Calculated properties

Ba-Ca-La compound Ba10CaLa (#139), (100) in-plane biaxial strain of -2% | HSE06 | density of states within about 0.4 eV of the Fermi level: 1.243 states/eV per atom | energy relative to the unstrained cell: 3.173 meV/atom | mean in-plane stress, positive in tension: -0.397 GPa
barium lanthanum copper arsenide (BaLaCu2As2) (#164) | PBEsol | lowest optical phonon at the zone centre (negative if imaginary): 76.92 cm⁻¹ | resistivity from phonons at 300 K (in the basal plane): 53.70 μΩ cm | resistivity from phonons at 300 K (along c): 432.9 μΩ cm | electron-phonon coupling constant λ: 0.415 | electrons' mean free path at 300 K: 3.521 nm
mercury thallium lead bromide (HgTl2PbBr4) (#12), (010) in-plane biaxial strain of -1.5% | r2SCAN | lattice constant a: 13.66 Å | lattice constant b: 4.603 Å | lattice constant c: 9.318 Å | density: 6.925 g/cm³ | mean distance to the nearest neighbour: 3.124 Å | shortest distance from Tl to its first shell of neighbours: 3.206 Å
Ti-V-W compound TiVW (#107) | SevenNet-l3i5 (machine-learned potential) | shear modulus (Hill average): 38.12 GPa | Young's modulus (Hill average): 105.9 GPa | elastic constant C11: 236.5 GPa | elastic constant C12: 137.3 GPa | elastic constant C13: 125.6 GPa | elastic constant C33: 191.7 GPa
Cs2CaH2F2 (#139) | HSE06 | elastic constant C13: 9.33 GPa | elastic constant C33: 30.11 GPa | elastic constant C44: 8.60 GPa | Poisson's ratio (Hill average): 0.250 | longitudinal speed of sound in a polycrystal: 3.398 km/s | transverse speed of sound in a polycrystal: 1.961 km/s
V4CrFe (P4/mmm), +2% biaxial strain in the (001) plane | r2SCAN | strain normal to the (001) plane: -1.432 %
AgGa3As2Se2 (#115), (110) in-plane biaxial strain of +2.4% | PBEsol | energy relative to the unstrained cell: 6.486 meV/atom | mean in-plane stress, positive in tension: 1.833 GPa
GeHf3C3Sn (#38) | LDA | density of states within about 0.2 eV of the Fermi level: 0.357 states/eV per atom
Pd2In3 (P-3m1), -1.6% biaxial strain in the (0001) plane | HSE06 (remark: doubtful: the k-mesh, or the interpolation on it, may be too coarse) | energy relative to the unstrained cell: 5.140 meV/atom | mean in-plane stress, positive in tension: -2.341 GPa
ZrTiB4 (P6/mmm), 2 + 2 superlattice | WC | density of states within about 0.4 eV of the Fermi level: 0.116 states/eV per atom
KRbCaZn2Se4 (#8) | AM05 (remark: doubtful) | hole mass (harmonic mean over directions): 0.762 m_e
chalcopyrite ZnSnAs2, +1% biaxial strain in (001), no Poisson relaxation | PBEsol | energy relative to the unstrained cell: 2.043 meV/atom | mean in-plane stress, positive in tension: 1.286 GPa
titanium indium antimonide (TiInSb) (#129) | OFR2 | volume: 21.4 Å³ per atom
Cs2AgSbCl6 double perovskite | HSE06@PBE | calculated smallest direct gap: 3.309 eV
indium aluminum antimonide (InAlSb2) (#123) | PBEsol | resistivity times mean free path, ρλ (along c): 7.719 10⁻¹⁶ Ω m²
scandium tungsten boride (ScWB2) (#38) | LDA | energy of formation: -0.61 eV per atom
Ti-Nb-In compound Ti2NbIn (#123) | optB88-vdW (remark: doubtful: it includes the strain energy of another functional's geometry) | energy of formation: -0.14 eV per atom
B11 TiAg, ε = +2.4% along [110], all other strain components zero | r2SCAN | mean distance to the nearest neighbour: 2.852 Å | shortest distance from Ti to its first shell of neighbours: 2.785 Å | longest distance from Ti to its first shell of neighbours: 2.965 Å
Sr2CdSe2F2 (#115) | PBEsol | static permittivity: 11.8
Nb-Co-Ga-Bi compound Nb2Co2GaBi (#122) | PBEsol | elastic Debye temperature: 376.6 K
barium strontium germanide (BaSrGe) (#216) | vdW-DF2 (remark: doubtful: the gap is so narrow that the bands may be crossed or inverted) | calculated smallest direct gap: 0.266 eV
indium aluminum phosphide (In3AlP4) (#121), (100) in-plane biaxial strain of -1.6% | PET-OMAD-S (machine-learned potential) | volume: 23.7 Å³ per atom
Y2SiMoO8 (#82) | r2SCAN | volume: 11.6 Å³ per atom
STe2 (#69) | optB88-vdW | volume: 31.1 Å³ per atom
Ti-Pd-Zn compound TiPd2Zn3 (#99) | MACE-MPA-0 (machine-learned potential) (remark: without LO-TO splitting) | top optical phonon: 214 cm⁻¹
NiAl4 (R-3m) | HSE06 | lowest optical phonon at the zone centre (negative if imaginary): 99.39 cm⁻¹
HfRuRhIn (F-43m) | PBEsol | volume: 16.2 Å³ per atom
potassium silver antimonide (K3Ag3Sb2) (#166) | HSE06 | calculated smallest direct gap: 1.783 eV
Sr-Ba-La-Zn compound Sr8BaLaZn2 (#139) | r2SCAN | density of states within about 0.4 eV of the Fermi level: 1.279 states/eV per atom | highest zone-centre vibration of the computed cell: 115.1 cm⁻¹ | energy of mixing from Sr4LaZn and Sr4BaZn in the P4/mmm structure: 22.44 meV/atom
barium silver bismuth sulfide (Ba2Ag5BiS6) (#12) | optB86b-vdW (remark: doubtful: it includes the strain energy of another functional's geometry) | energy of formation: -0.85 eV per atom
barium iridium zinc nitride (Ba2IrZnN) (#123) | r2SCAN+SOC | volume: 25.4 Å³ per atom
Ru-Zn-Ga compound Ru3ZnGa2 (#123) | HSE06 | calculated band gap: 0.00 eV